Computed values

AuFeMn2N (space group P4/mmm) by DFT (r2SCAN) => ρλ figure of merit along the worst transport axis 23.0 ×10⁻¹⁶ Ω m², spin polarization of the current 36 %
InLa2N (space group Cmcm) by DFT (r2SCAN) => ρλ figure of merit along the worst transport axis 52.6 ×10⁻¹⁶ Ω m²
InScLu (space group P63/mmc) by DFT (r2SCAN) => ρλ figure of merit along the worst transport axis 21.9 ×10⁻¹⁶ Ω m², spin polarization of the current 24 %
IrRh2RuLa6 (space group R3) by DFT (r2SCAN) => ρλ figure of merit along the worst transport axis 32.3 ×10⁻¹⁶ Ω m²
Sb5Se5S2 (space group C2/m) by r²SCAN+rVV10 => ρλ figure of merit along the worst transport axis 913 ×10⁻¹⁶ Ω m²
GaIr3Y3 (space group Cmcm) by DFT (r2SCAN) => ρλ figure of merit along the worst transport axis 44.0 ×10⁻¹⁶ Ω m²
Pt6MnHf (space group P4/mmm) by DFT (r2SCAN) => ρλ figure of merit along the worst transport axis 13.6 ×10⁻¹⁶ Ω m², spin polarization of the current 7 %
Ga3Rh2La3 (space group C2/m) by DFT (r2SCAN) => ρλ figure of merit along the worst transport axis 35.5 ×10⁻¹⁶ Ω m²
SrCa4Pd5 (space group P4/mmm) by DFT (r2SCAN) => ρλ figure of merit along the worst transport axis 24.4 ×10⁻¹⁶ Ω m²
Mo5Nb6Si (space group Immm) by DFT (r2SCAN) => ρλ figure of merit along the worst transport axis 15.5 ×10⁻¹⁶ Ω m²
GaAgBa (space group C2/m) by DFT (r2SCAN) => ρλ figure of merit along the worst transport axis 56.1 ×10⁻¹⁶ Ω m²
La3Rh2Cu2Si4 (space group Immm) by DFT (r2SCAN) => ρλ figure of merit along the worst transport axis 22.5 ×10⁻¹⁶ Ω m²
Sn2AuCuLa (space group P4/nmm) by DFT (r2SCAN) => ρλ figure of merit along the worst transport axis 24.1 ×10⁻¹⁶ Ω m²
Sn2Sr3Si2 (space group Immm) by DFT (r2SCAN) => ρλ figure of merit along the worst transport axis 40.3 ×10⁻¹⁶ Ω m²
Y6SbAs2S3 (space group C2/m) by DFT (r2SCAN) => ρλ figure of merit along the worst transport axis 25.9 ×10⁻¹⁶ Ω m²
Ga4Pt3MnY2 (space group P-4m2) by DFT (r2SCAN) => ρλ figure of merit along the worst transport axis 44.4 ×10⁻¹⁶ Ω m²
Al12Zn7Ag (space group R-3) by DFT (r2SCAN) => ρλ figure of merit along the worst transport axis 11.0 ×10⁻¹⁶ Ω m²
Zn6MgSc5 (space group Immm) by DFT (r2SCAN) => ρλ figure of merit along the worst transport axis 21.9 ×10⁻¹⁶ Ω m²
Pd3Mg9Ca (space group C2/m) by DFT (r2SCAN) => ρλ figure of merit along the worst transport axis 19.5 ×10⁻¹⁶ Ω m²
SrCa2Ag2 (space group I4/mmm) by DFT (r2SCAN) => ρλ figure of merit along the worst transport axis 21.0 ×10⁻¹⁶ Ω m²
Os3W (space group P63/mmc) by DFT (r2SCAN) => ρλ figure of merit along the worst transport axis 11.7 ×10⁻¹⁶ Ω m²
LaCoAl4Si2 (space group P4/mmm) by DFT (r2SCAN) => ρλ figure of merit along the worst transport axis 33.8 ×10⁻¹⁶ Ω m²
MnZr2Mg (space group P4/mmm) by DFT (r2SCAN) => ρλ figure of merit along the worst transport axis 19.5 ×10⁻¹⁶ Ω m², spin polarization of the current 30 %
NiZr2Mg (space group P4mm) by DFT (r2SCAN) => ρλ figure of merit along the worst transport axis 16.5 ×10⁻¹⁶ Ω m²